{"formula": "La₂NiS", "sg": "Cmcm", "xc": "r2SCAN+rVV10", "elongation of the crystal's equilibrium form": 1.07, "particle flatness (Wulff model)": 1.19, "Wulff area ratio A_{hkl}/A_total for the dominant form [%]": 49, "average surface energy of the equilibrium crystal shape [J m⁻²]": 0.908, "formation energy ΔEf for a 5 nm crystallite [eV per atom]": -1.117, "equilibrium morphology sphericity": 0.87}
{"formula": "K₂Pt(CN)₆ (potassium hexacyanoplatinate)", "sg": "P3̄1m", "case": "start: r²SCAN", "xc": "GW (G₀W₀@r2SCAN)", "calculated energy gap [eV]": 9.3}
{"formula": "AlTi₄N₃ MAX phase", "xc": "r2SCAN", "ΔHf [eV per atom]": -1.6}
{"formula": "olivine MnFeSiO₄", "xc": "r2SCAN+U", "remark": "without LO-TO splitting", "top zone-centre optical mode [cm⁻¹]": 940}